First-principles data

- Ti at the Σ7 (21-30)[0001] symmetric tilt grain boundary in hcp Ru, substituting on the most open Ru site, one solute atom per 0.61 nm²: r²SCAN (remark: this method missed its lab check) E$_{seg}$ relative to a substitutional site in bulk Ru (negative if bound) -0.97 eV